Computed values

CCHCC(C)O(a) → CCHC(a) + CCO(a) on the iridium (211) surface by harmonic transition-state theory on rev-vdW-DF2 (remark: this method missed its lab check on barriers) → log10(k1/s⁻¹), forward step, T = 200 °C 4.3, log10(k1/s⁻¹), forward step, T = 300 °C 6.0, log10(k1/s⁻¹), forward step, T = 400 °C 7.1, log10 of the reverse rate constant in s⁻¹ at 300 °C, per site at unit coverages 2.7
gas-phase insertion pathway from SiF₄ + SiH₂ to SiH₂FSiF₃ by transition-state theory with Eckart tunneling on PW6B95-D3(BJ)//ωB97X-D3(BJ) (remark: the same calculation in ωB97M-V missed its lab check on rates; may be far slower at low pressure) → log10 k_HPL at 100 °C (k in cm³/molecule/s) -13.9, log10 k_HPL at 200 °C (k in cm³/molecule/s) -13.6, log10 k_HPL at 300 °C (k in cm³/molecule/s) -13.4, log10 k_HPL at 400 °C (k in cm³/molecule/s) -13.2
strontium-doped ZrO₂, antipolar orthorhombic phase (Pbca), 3.12% of cation sites doped, 1.56% of oxygen sites vacant as compensation, stress-free, one quasi-random Zr31SrO63 cell by DFT-LDA (remark: not checked against measurements) → pseudocubic lattice parameter, shortest axis 4.992 angstrom, intermediate axis length of the pseudocubic unit cell 5.057 angstrom, longest pseudocubic lattice parameter 5.221 angstrom
splitting of surface-bound SiHF into surface-bound SiH and one fluorine adatom on the silicon/titanium-terminated (131) face of C54 TiSi₂ (a-axis shortest, c-axis longest) by RPBE//rev-vdW-DF2 (remark: the saddle is mainly another motion than the bond's breaking) → ETS − EIS, with the adsorbed reactant as initial state 0.24 eV
GaN(0001), with OH on three in four of the top Ga atoms and H2O on the rest, band of the O-H stretch of OH bonded to Ga (3 modes per cell), 1.0 nm² cell by DFT (PBEsol) (remark: the slab has an unscreened polarization field) → average bond length for the stretching mode 0.975 angstrom
wz-ZnS, stress-free by r2SCAN+rVV10 → mean in-plane Born effective charge of Zn (plane normal to c) 1.92 e, mean Born dynamical charge of Zn along [0001] or [001] (c axis) 2.02 e, mean in-plane Born effective charge of S (plane normal to c) -1.92 e, mean Born dynamical charge of S along [0001] or [001] (c axis) -2.02 e
the first transition state in the aqueous cleavage of the Si-Cl bond of SiCl(OH)2-Cl by HF, 3 further explicit waters, etchant at 1 mol/L, associative path; at this point: Si-F forms and 2 H transfers by ωB97M-V/SMD//B3LYP-D4 → WBI of the Si–Cl bond to the leaving group 0.83, IAO partial charge of the central Si 1.60 e, leaving-chlorine IAO charge -0.37 e, Wiberg index of the developing Si···F bond 0.18
formation of surface-bound cyclopentadienyl and SiI from adsorbed cyclo[CH(SiI)CHCHCHCH] on the Si termination of tetragonal MoSi₂(112) by optB88-vdW//rev-vdW-DF2 (remark: not checked against measurements; the surface itself rearranges) → reaction energy relative to isolated adsorbed species, without coadsorbate interactions 0.48 eV
bixbyite In₂O₃, Ge on the In site paired with a F interstitial defect, charge +1, spin 1/2, on the In site with 6 O at a mean 2.18 Å, about C1 symmetry, nucleus: In with 1 F at 2.14 Å and 6 O at 2.14 to 2.29 Å, 2.29 Å from the atom with the most spin by r2SCAN on HSE06 geometries (remark: a lower, rearranged state exists) → ¹¹⁵In nuclear quadrupole coupling constant -107 MHz, atomic spin population (Voronoi partitioning) -0.003 electrons
excess Zr atom in non-crystalline TiN, relaxed from the largest voids, mean over sites by RPBE on r2SCAN geometries (remark: the same calculation in r2SCAN missed its lab check; a learned potential made the glass; the glass settled further at some sites; single hops understate the barrier to diffusion) → lowest barrier for a single hop 2.09 eV, solution energy at the easiest hop's saddle against bulk Zr 1.04 eV
gaseous SiH3(OSiMe3), name: (trimethylsiloxy)silane by binary-encounter-Bethe (BEB) theory on Hartree-Fock orbitals with an ωB97M-V threshold (remark: not checked against measurements) → total EI cross section (12 eV) 0.433 Å², total EI cross section (15 eV) 1.70 Å², total EI cross section (20 eV) 5.64 Å², total EI cross section (30 eV) 11.4 Å², total EI cross section (50 eV) 16.1 Å², total EI cross section (70 eV) 17.0 Å²
*SiH → *H + *Si on Mo(110), Si precoverage 14.3 atoms/nm², 1.12 nm² cell by harmonic transition-state theory on rev-vdW-DF2 (remark: this method missed its lab check on clean surfaces' barriers; the surface itself rearranges) → log10(k1/s⁻¹), forward step, T = 200 °C 9.7, log10(k1/s⁻¹), forward step, T = 300 °C 10.2, log10(k1/s⁻¹), forward step, T = 400 °C 10.6